{"compound": "ZrAgZnSn", "space_group": "Pmmm", "method": "r2SCAN meta-GGA", "states at Fermi level with spin-orbit coupling [per eV per atom]": 0.33}
{"compound": "Sc8Te", "space_group": "I4/mmm", "method": "r2SCAN meta-GGA", "states at Fermi level with spin-orbit coupling [per eV per atom]": 0.92}
{"compound": "AgIn3Sn2S8", "space_group": "R3m", "method": "r2SCAN meta-GGA", "states at Fermi level with spin-orbit coupling [per eV per atom]": 0.05}
{"compound": "Hf₂ZrCo₄As₄", "space_group": "Pm", "method": "r2SCAN meta-GGA", "states at Fermi level with spin-orbit coupling [per eV per atom]": 0.34}
{"compound": "Y₂AuC", "space_group": "P6₃/mmc", "method": "r2SCAN meta-GGA", "states at Fermi level with spin-orbit coupling [per eV per atom]": 0.63}
{"compound": "Nb₂AuAl", "space_group": "I4/mmm", "method": "r2SCAN meta-GGA", "states at Fermi level with spin-orbit coupling [per eV per atom]": 0.66}
{"compound": "Sr₂AgAu₃Al₄", "space_group": "P4̄m2", "method": "r2SCAN meta-GGA", "states at Fermi level with spin-orbit coupling [per eV per atom]": 0.45}
{"compound": "Au₄Zn₃Al", "space_group": "I4/mmm", "method": "r2SCAN meta-GGA", "states at Fermi level with spin-orbit coupling [per eV per atom]": 0.22}
{"compound": "Ir₂SnSi", "space_group": "Pmmn", "method": "r2SCAN meta-GGA", "states at Fermi level with spin-orbit coupling [per eV per atom]": 0.26}
{"compound": "Pu₃Sb", "space_group": "Pm3̄m", "method": "r2SCAN+rVV10", "states at Fermi level with spin-orbit coupling [per eV per atom]": 1.58}
{"compound": "Sc₆AgAu₅", "space_group": "Cmmm", "method": "r2SCAN meta-GGA", "states at Fermi level with spin-orbit coupling [per eV per atom]": 0.67}
{"compound": "Ir₂HfSi", "space_group": "Cmcm", "method": "r2SCAN meta-GGA", "states at Fermi level with spin-orbit coupling [per eV per atom]": 0.61, "cohesive energy with spin-orbit coupling [eV/atom]": 6.85}